Computed values

compound & space group & measured & method & formation energy per atom [eV per atom] \\
\hline
Mg2C3 & C2/m & Mg2C3 (Pnnm): formation enthalpy = 79.5 kJ/mol (298 K) & vdW-DF2 & -0.12 \\